Formula, Symmetry, System, Method, Remark, Result
wurtzite AlN, P63mc, "Sc on Al's site next to interstitial H, net spin 1 μB at charge 0 and 0 μB at charge -1", HISS, one charge is never the lowest (negative U); such values missed their lab check, "reorganisation energy λ for q = 0, starting at the q = -1 equilibrium geometry 1.20 eV; electron–phonon coupling strength (Huang–Rhys factor) in charge state 0, from the geometry of charge state -1 18; effective phonon frequency ħΩ for charge state 0 in the 0/-1 configuration coordinate diagram 63 meV; reorganisation energy λ for q = -1, starting at the q = 0 equilibrium geometry 1.49 eV; electron–phonon coupling strength (Huang–Rhys factor) in charge state -1, from the geometry of charge state 0 20; effective phonon frequency ħΩ for charge state -1 in the 0/-1 configuration coordinate diagram 72 meV"
alpha-quartz SiO2, P3221, "C on O's site next to P on Si's site, net spin 1 μB at charge +2 and 2 μB at charge +1, in a metastable form at charge +1", r2SCAN, one charge is never the lowest (negative U); it has rearranged away from the named sites; a lower electronic state was found; the pair isn't bound at some charges; such values missed their lab check, "reorganisation energy λ for q = +2, starting at the q = +1 equilibrium geometry 1.87 eV; reorganisation energy λ for q = +1, starting at the q = +2 equilibrium geometry 2.82 eV"